DFT results

Pb4SnTe5 [C2/m, #12] by MACE-MPA-0 (machine-learned potential) → cell volume per atom 34.9 A^3/atom